Computed values

Calculations on Hf$_2$ZrTaFe$_8$ (P3m1) with PBEsol+DMFT yield a largest lasting moment of a d shell in the paramagnet of 0.927 μB and a largest instantaneous moment of a d shell of 2.034 μB. With EV93, we obtain for the (101) surface of Cu2ZnBr4 (I-42m) (10.0 Å film) an ionization energy of 4.95 eV. Calculations on Cd$_3$SnS$_2$TeSe (Pmm2) with HSE06 (remark: doubtful: it includes the strain energy of another functional's geometry) yield an energy of mixing from Cd3SnS2Se2 and Cd3SnS2Te2 in the Pmm2 structure of 9.098 meV/atom. With r²SCAN, we obtain for substitutional Na on the Ba site in Ba$_3$GeO$_5$ (P-43m) (1/12 substitution) a substitution energy of 3.84 eV. Calculations on a (110)-oriented Ba$_2$Sr$_8$Mg surface (C2/m) (18.2-Å-thick slab) with PET-MAD-S 1.6 (machine-learned potential) yield a surface energy of 0.43 J/m². With PBEsol, we obtain for the (110) surface of Fe2Pd3Au (P4/mmm) (3.9 Å film) a work function of 5.00 eV. Calculations on a (110)-oriented MgTa$_4$Rh$_5$ surface (P4/mmm) (8.2-Å-thick slab) with r²SCAN yield a mean distance to the nearest neighbour of 2.642 Å, a distance between the film's outermost nuclei of 6.941 Å and a shortest distance between two atoms of 2.547 Å. With Stillinger-Weber (force field), we obtain for Hg2Zn8S2Te7Se (C2) a bulk modulus of 62 GPa. Calculations on Zn substituting for Cd (site 2 of 2) in Ba2Cd2As3 (C2/m) (1 in 12) with PBEsol yield a substitution energy of 0.05 eV. With PET-MAD-S 1.6 (machine-learned potential), we obtain for RbTlAu2I4 (I222) a formation energy of -0.79 eV per atom. Calculations on Ga substituting for Ge in Sr2GeO4 (Fddd) (1 in 4) with RS-DDH yield a calculated widest gap near the Fermi level of 4.423 eV, a calculated gap between filled and empty levels of 1.387 eV, a net spin moment of the cell of 1 μB and a largest spin moment on one atom of 0.229 μB. With MACE-MPA-0 (machine-learned potential), we obtain for a (100)-oriented Y$_2$ScInN$_4$ surface (Pmm2) (11.9-Å-thick slab) a surface energy of 0.92 J/m². With LDA, we obtain for substitutional Ge on the As site in Bi$_4$As$_2$S$_3$ (P-3m1) (1/8 substitution) (remark: doubtful: it includes the strain energy of another functional's geometry) a substitution energy of 1.05 eV. With optB88-vdW, we obtain for substitutional Hg on the Ga site in BaRh$_2$GaAs (I4mm) (1/5 substitution) (remark: doubtful: it includes the strain energy of another functional's geometry) a substitution energy of 1.22 eV. With r²SCAN, we obtain for a (101)-oriented W5Si3-type V$_5$Si$_3$ surface (6.3-Å-thick slab) a mean distance to the nearest neighbour of 2.447 Å, a distance between the film's outermost nuclei of 5.099 Å and a shortest distance between two atoms of 2.420 Å. With SevenNet-0 (machine-learned potential), we obtain for YWN$_3$ (C2/m) (remark: doubtful: it relaxed to a cell whose proportions differ from the given one's by over 8%) a volume of 14.5 Å³ per atom. Calculations on substitutional Se on the Ag site in 2H-AgAlO$_2$ (1/8 substitution) with BLYP (remark: doubtful) yield a net spin moment of the cell of 0.010 μB and a largest spin moment on one atom of 0.003 μB. With HSE06, we obtain for substitutional Ag on the Cu site (10-fold site) in Ir$_2$Cu$_3$Al$_5$ (C2/m) (1/12 substitution) a substitution energy of 0.54 eV. Calculations on Li2CdGe (Fm-3m) with LDA (remark: doubtful: it includes the strain energy of another functional's geometry) yield a formation energy of -0.30 eV per atom. Calculations on a neutral vacancy on the Sc sublattice (site 2 of 4) in YSc$_4$AlN$_6$ (Pm) (simulation box of 24 atoms) with rVV10 (remark: doubtful: the moment doesn't fit the electron count, so bands are partly filled on this k-mesh) yield a net spin moment of the cell of 0.668 μB and a largest spin moment on one atom of 0.137 μB. Calculations on substitutional Ge on the Ta site (site 1 of 2) in 4Hb-TaS$_2$ (P6$_3$/mmc) (1/12 substitution) with rVV10 yield a lattice constant a of 3.424 Å, a lattice constant c of 23.73 Å, a mean distance from the doped site to its 6 nearest neighbours of 2.512 Å and a change in volume per atom of 1.662 %. Calculations on a (10-10)-oriented Mo$_2$PtC surface (P-3m1) (10.0-Å-thick slab) with PBEsol yield a density of states within about 0.2 eV of the Fermi level of 0.717 states/eV per atom. Calculations on Cd substituting for Ta (13-fold site) in Ta2Se (P4/nmm) (1 in 16) with rev-vdW-DF2 yield a density of states within about 0.4 eV of the Fermi level of 0.467 states/eV per atom. With r²SCAN, we obtain for a neutral vacancy on the Cd sublattice (site 3 of 4) in Cd$_4$STe$_3$ (R3m) (simulation box of 32 atoms) a mean outward shift of the defect site's first shell of neighbours of -0.004 Å and a largest shift of a host atom of 0.389 Å.